With r2SCAN+rVV10, we obtain for Ta<sub>i</sub> in rhombohedral Bi<sub>2</sub>Se<sub>3</sub> (space group R-3m, rhombohedral) a nearest-neighbour Ta–Se distance, charge state +5 of 2.59 Å, a nearest-neighbour Ta–Se distance, charge state +4 of 2.60 Å and a nearest-neighbour Ta–Se distance, charge state +3 of 2.63 Å.